compound; system; method; nearest-neighbour Ag–Se distance, charge state +1 [angstrom]; nearest-neighbour Ag–Se distance, charge state 0 [angstrom]
2H-MoSe₂; Ag at an interstitial site; r2SCAN+rVV10; 2.63; 2.62